DFT results

SevenNet-l3i5 (machine-learned potential) predicts that a (110)-oriented 3C-SiC surface in F-43m, cubic (H-passivated thin film, t = 7.7 Å) has a surface energy γ relative to the bulk crystal and gas-phase H2 of -0.155 J/m².
r2SCAN+D3(BJ) gives a (0001)-oriented 4H-Ge surface (H-passivated thin film, t = 13.1 Å) (remark: doubtful: it includes the strain energy of another functional's geometry) a surface energy γ relative to the bulk crystal and gas-phase H2 of 0.388 J/m².